First-principles data

Pr2OCl3 (space group C2/m)
functional: r2SCAN+rVV10
r2SCAN Boltzmann-transport lattice thermal conductivity κl along the best-conducting direction at 300 K: 6.13 W m-1 K-1